DFT results

Compound  Space group  Case  Functional  Remark  Result
zirconium monotelluride  P-6m2  uniaxial [11-20] strain of +2.4%  PBEsol  -  calculated bandgap energy 0.00 eV
AgAuK₂Te₂  C2/m  -  LDA  -  hole effective mass (harmonic mean over directions) 0.540 m₀
C₂KO₂Rb  Cmcm  uniaxial [010] strain of -1.5%  TASK  doubtful  hole effective mass (harmonic mean over directions) 3.219 m₀
Hf4Co2NiPt  Pm  at 10 GPa  r2SCAN  -  length of lattice vector a 5.114 Å; b-axis length 4.069 Å; c-axis length 6.316 Å; density ρ 14.48 g/cm^3; average nearest-neighbor distance 2.594 Å; smallest first-neighbour distance of nickel 2.622 Å
CdHgS₃Zn  P3m1  -  LDA  -  enthalpy of formation -0.57 eV atom⁻¹
iron(II) bromide  C2/m  -  rVV10  not the ground state  average Fe-site bond length (6 nearest neighbors) 2.640 Å
RbAgSiF6  P312  -  PBEsol  -  V/N 17.2 A^3/atom
Hg₃SeTe₂  I-4m2  at 2 GPa  Stillinger-Weber (force field)  -  lowest Γ-point phonon frequency excluding acoustic modes (imaginary reported as negative) 45.31 cm⁻¹
C₂H₃P  Cmc2₁  in the C₂H₃As lattice  r2SCAN+rVV10  -  hole effective mass (harmonic mean over directions) 2.296 m₀
O₈TiZr₃  P-43m  +1.2% biaxial strain parallel to (001)  r2SCAN  -  V/N 11.1 A^3/atom
Br₆MnRu  C2/m  -2.4% biaxial strain parallel to (010)  PBEsol+DMFT  -  largest screened d-shell local moment in the paramagnetic phase 4.775 μ_B; maximum instantaneous local moment of a d shell 4.797 μ_B
N₅TiZr₄  C2/m  in the Zr₄TiO₅ lattice  PBEsol  -  DOS near E_F (about ±0.2 eV) 0.372 states/eV per atom